Simulation summary

r2SCAN on HSE06 geometries gives an interstitial nitrogen atom in α-alumina (charge +1, spin 1, about C1 symmetry, nucleus: Al with 6 O at 1.79 to 1.99 Å, 2.4 Å from the atom with the most spin) (remark: a lower, rearranged state exists; the ground state is unsure) a quadrupole coupling eQVzz/h of ²⁷Al of 5.20 MHz and a net spin on the atom (in its Voronoi cell) of 0.007 electrons. r2SCAN on HSE06 geometries predicts that a chlorine-for-nitrogen substitution in wurtzite aluminum nitride (No. 186) (charge -1, spin 1/2, about Cs symmetry, nucleus: Al with 3 N at 1.88 to 1.97 Å and 1 Cl at 2.36 Å, 2.94 Å from the atom with the most spin, mean of 2 alike) has a quadrupole coupling eQVzz/h of ²⁷Al of 7.91 MHz and a net spin on the atom (in its Voronoi cell) of 0.132 electrons.